Simulation summary

Ta2RuNiSi2 in R3m, No. 160 by optB86b-vdW -> CBM effective mass 0.24 mₑ
AgGaOS in P21/c, No. 14 by DFT-r2SCAN -> CBM effective mass 0.33 mₑ